Compound, Symmetry, Case, Method, Result
ordered Ta₁.₅Nb₀.₅TiC₃, No. 156, "neutral carbon-site vacancy (site 2 of 6), 48-site supercell", GGA-PBEsol, density of electronic states g(E) within roughly 0.4 eV on either side of the Fermi level 0.317 states/eV per atom
NaGaTe₂, No. 122, -, HSE, E_form -0.7 eV per atom